Computed values

crystal	system	theory	remark	optical permittivity normal to (111)
bulk ZrO2 crystal with the polar Pca2_1 structure	zero external stress	PBEsol on r²SCAN+rVV10 geometries	not checked against measurements	5.53